Simulation summary

compound; space group; case; functional; remark; result
amorphous In-Ga-Zn-O (In:Ga:Zn = 2:1:1); -; "O atom (bonded to 2 In and 1 Ga; 3.42 Å from the defect) at an O vacancy (charge +2; the missing O was bonded to 2 In, 1 Ga and 1 Zn; nearest metals In at 2.1 Å, Ga at 2.4 Å, In at 2.7 Å, Zn at 2.7 Å and In at 3.5 Å)"; HSE06 on r2SCAN geometries; "such values missed their lab check; a learned potential made the glass"; ¹⁷O C_Q 5.45 MHz
diffusion of the interstitial N along the coincidence interface of tetragonal MoSi2(110) with N-terminated WC-type TaN(0001); -; matched at 4:9 surface cells, rotated by 0.1°, TaN strained by 2.8% and 2.5%; r²SCAN; "this method missed its lab check; an idealized interface; some host atoms leave their sites in the lowest form"; defect segregation energy with respect to bulk MoSi₂ (negative = bound) -3.65 eV
indium zinc oxide (amorphous, 1 In per 5 Zn); -; "Zn atom (with a share of the trapped electrons; neighbours O at 1.92, 1.95 and 2.29 Å; nearest metal Zn at 2.43 Å; 2.55 Å from the defect) at interstitial H (charge -1; as a hydroxyl; nearest metals Zn at 2.4 Å, Zn at 2.4 Å, Zn at 2.5 Å, Zn at 2.6 Å and Zn at 2.6 Å)"; HSE06 ΔSCF on r2SCAN geometries; "not checked against measurements; a learned potential made the glass; it may ionize in a larger cell; metals trap two of the electrons, and in HSE06 such forms are almost never as stable as charge +1; includes a lasting rearrangement of the glass; without the cell's charged background, about 0.2 eV higher per unit of positive charge"; XPS chemical shift ΔE_b of the Zn 2p level relative to its mean in the defect-free film -0.10 eV
a parallel bilayer of GaS in AbbA BccB stacking; -; at +2% biaxial strain, sites lettered from the bottom, anions in capitals; LDA; not checked against measurements; "energy of the valence band top measured from the vacuum level above -5.961 eV; conduction band edge with respect to the vacuum level above the slab -4.184 eV"
diamond cubic Si; Fd-3m; B on Si's site next to interstitial Cr, net spin 4 μB at charge +1 and 5 μB at charge 0; HISS; "from an extrapolated curve; such barriers missed their lab check, and real ones can be far lower"; E_b,p (classical, CC diagram, q = 0 before capture) 0.24 eV
the reaction RhF6* → RhF5* + F* on Al/Rh-terminated RhAl(110) precovered with 4.0 C2H5 per nm²; -; 1.01 nm² cell; rev-vdW-DF2; "this method missed its lab check on clean surfaces' barriers; the layer rearranges into a higher form than its reference, and a lower one may exist; any barrier to entering the layer is left out"; energy of the activated complex relative to the reactant in the gas phase -6.78 eV
a-InGaZnO₄ (low density, 5.53 g/cc); -; "O atom (of a hydroxyl; neighbours Ga at 1.91 Å (which has 4 O), In at 2.08 Å (5 O); H at 0.989 Å; 0.99 Å from the defect) at interstitial H (charge +1; as a hydroxyl; nearest metals Ga at 2.4 Å, Ga at 2.5 Å, In at 2.7 Å, Ga at 2.8 Å and In at 3.5 Å)"; LAK with a full core hole on r2SCAN geometries; "such values missed their lab check; a learned potential made the glass"; "chemical shift of the O K absorption edge onset vs. the same atom with the defect absent 1.57 eV; O K-edge absorption centroid shift relative to the same atom without the defect 0.99 eV"
indium zinc oxide (amorphous, 1 In per 3 Zn); -; "O atom (bonded to 4 Zn; 2.99 Å from the defect) at an O vacancy (charge +2; the missing O was bonded to 1 In and 4 Zn; nearest metals Zn at 2.0 Å, Zn at 2.1 Å, Zn at 2.3 Å, In at 2.4 Å and Zn at 3.0 Å)"; r²SCAN; "not checked against measurements; a learned potential made the glass; includes a lasting rearrangement of the glass; without the cell's charged background, about 0.2 eV higher per unit of positive charge; with the core hole its sign may differ"; "initial-state O 1s core-level shift (CLS) from the mean O binding energy in the defect-free film 0.24 eV; initial-state chemical shift of the O 1s XPS binding energy from the same atom's defect-free value -0.16 eV"
WSe₂ (tungsten diselenide); -; Se recoil, 2H, bonded to 3 W, 150 atoms at 0 K, r2SCAN+rVV10 lattice, kick [0.8 -1 0.2 -0.14], 60° off bond, 1.5 Å impact parameter with the Se atom 3.0 Å ahead, one run after a 15.7 eV kick; r2SCAN molecular dynamics; may be off, as a trajectory didn't conserve energy well; "kinetic energy of the primary knock-on atom at 62.92 fs 4.28 eV; kinetic energy of the primary knock-on atom at 91.9 fs 1.59 eV; kinetic energy of the primary knock-on atom at 141.38 fs 0.42 eV; kinetic energy of the primary knock-on atom at 209.96 fs 0.07 eV; kinetic energy of the primary knock-on atom at 314.96 fs 0.72 eV; kinetic energy of the primary knock-on atom at 464.96 fs 0.08 eV"
(0001)-oriented wurtzite-phase ZnO, surface-hydroxylated to 5.6 bridging OH groups/nm²; -; "O atom (in C5H14NOSn; bonded to H and Sn, and to Zn of the surface; donating an H bond to O) of the adsorbed product of the step O-Sn(iPr)(NMe2)2* + H2O → O-Sn(iPr)(NMe2)(OH)* + HNMe2 (earlier: Sn(iPr)(NMe2)3 binds at O-H and loses NMe2 as HNMe2), at a coverage of 0.92/nm²"; r2SCAN ΔSCF on r2SCAN+rVV10 geometries; "its lab check passed, but had no case like this; the slab has an unscreened polarization field; the product may have lower forms"; final-state term of ΔE_B(O 1s) relative to the substrate peak 0.86 eV
the intermediate in the aqueous cleavage of the Sc-N bond of Sc(OH)F(H2O)-NHSc(OH)2(H2O) (a cluster model of ScN) by HCl; -; "3 further explicit waters, etchant at 1 mol/L, its parts already together, a path on which the metal first binds the new group; at this point: with the bond whole and a new group other than water on the metal"; B3LYP-D4/C-PCM; -; "d(Sc–N) for the bond to the leaving group 2.204 angstrom; Sc-Cl bond length (entering group) 2.539 angstrom; angle between the newly bound group and the leaving group at the reaction center 161 degrees"
indium gallium oxide (amorphous, 3 In per 1 Ga); -; "O atom (bonded to 4 In; to 5 In without the defect; 2.83 Å from the defect) at an O vacancy (charge 0; the missing O was bonded to 3 In and 1 Ga; nearest metals Ga at 1.6 Å, In at 2.0 Å, In at 2.3 Å, In at 2.7 Å and Ga at 3.4 Å)"; HSE06 on r2SCAN geometries; "such values missed their lab check; a learned potential made the glass; it may ionize in a larger cell"; ¹⁷O C_Q -1.98 MHz